Simulation summary

Task: estimate the PBEsol on r2SCAN+rVV10 geometries result for a slab model of the monoclinic HfO2 (101) surface (P21/c, free-standing, 8 cation layers) (with 2 H2O taken up on each face per 41 Å² cell) (remark: not checked against measurements; sensitive to the arrangement of H).
Answer: abs. face-to-face vacuum-level offset 0.01 eV

Q: What does r2SCAN+rVV10 give for a slab model of the monoclinic ZrO2 (-111) surface (P21/c, free-standing, 5 cation layers) (with 2 × (O replaced by NH) on each face per 44 Å² cell) (remark: not checked against measurements; sensitive to the arrangement of H)?
A: The abs. face-to-face vacuum-level offset is 0.00 eV and the ionization energy shift with respect to the bare film (referenced to the bulk band edge, average of both faces) is -1.10 eV.